DFT results

| Formula | System | Functional | Remark | Bond length O-H [Å] | Bond length O-Si [Å] | Bond length O-Hf (to the adsorbate) [Å] |
|---|---|---|---|---|---|---|
| α-cristobalite SiO2(101) with 2.4 OSiMe3 and 2.4 OH per nm² | surface O atom (bonded to H and Si, and to Hf of the adsorbate; 3.3 Å below the adsorbate-free surface's top heavy atom) beside intact adsorbed HfBr4, coverage 0.61 per nm² | r²SCAN+rVV10 | one of several forms of this termination | 0.97 | 1.69 | 2.29 |